Calculated properties

Within mBEEF, a two-dimensional crystal of monoclinic Bi1 Sb5 Se1 Te8 (Cm) (2 layers) (remark: doubtful) is found to have an ionization potential (IP) of 5.05 eV. Within DFT (LDA), a neutral Pt-on-Hf antisite defect in trigonal Hf1 Mg2 Pt3 (P$\bar{3}$m1) (36-atom cell, from the pure elements) (remark: doubtful: it includes the strain energy of another functional's geometry) is found to have an E$_{form}$ of 2.12 eV. Within DFT (PBEsol), a Si-for-Ge substitution in orthorhombic Co1 Ge2 Ni5 (Pbam) (1 in 8) is found to have a density of states within about 0.4 eV of the Fermi energy of 0.839 states/eV per atom, a spin polarization near the Fermi level of -23.19 %, a total spin moment m$_s$ of the cell of 4.519 μ_B and a maximum site-projected spin moment of 0.579 μ_B. Within AM05, a Fe-for-Pd substitution (next to 4 Pd, 3 Zn and 4 Zr) in trigonal Al1 Pd4 Zn1 Zr2 (P$\bar{3}$m1) (1 in 16) (remark: doubtful: it includes the strain energy of another functional's geometry) is found to have a substitution energy of 1.42 eV. pyrite-type palladium pernitride was studied in PET-MAD-S 1.6 (machine-learned potential), where its formation enthalpy equals 0.38 eV per atom. Within DFT (PBEsol), the (001) tetragonal Pt8 Ta1 surface (I4/mmm) (3.9 Å film) is found to have a surface energy γ of 2.44 J/m². F substituting for B in NiB (Cmcm) (1 in 12) was studied in hybrid DFT (HSE06), where its density of states within about 0.4 eV of the Fermi energy equals 0.231 states/eV per atom. Within hybrid DFT (HSE06), a Hf-for-La substitution in monoclinic lanthanum tantalate (1 in 4) is found to have a calculated maximum gap around the Fermi energy of 4.813 eV and a calculated energy gap between occupied and unoccupied states of 0.000 eV. Within HISS, a neutral vacancy on the Au sublattice in rhombohedral Au1 I1 N2 Sr4 (R$\bar{3}$m) (32-atom cell) (remark: doubtful) is found to have a calculated energy gap between occupied and unoccupied states of 0.292 eV. A neutral Co vacancy (site 1 of 3) in La2Co3NiSi4 (P-4m2) (30-atom cell) was studied in r2SCAN+rVV10 (remark: doubtful), where its density of states within about 0.4 eV of the Fermi energy equals 0.596 states/eV per atom, its spin polarization near the Fermi level equals 12.05 %, its total spin moment m$_s$ of the cell equals 6.141 μ_B and its maximum site-projected spin moment equals 1.197 μ_B. Within DFT (LDA), a neutral O interstitial in hexagonal Cu15 Ni1 (P$\bar{6}$m2) (48-atom cell, Cu-rich) (remark: doubtful: it includes the strain energy of another functional's geometry) is found to have an E$_{form}$ of -0.66 eV. Within DFT (r2SCAN), a neutral Ir-on-Si antisite (next to 3 Ir) in Ca3Ir2Si4 (C2/m) (27-atom cell, from the pure elements) is found to have an E$_{form}$ of 1.91 eV.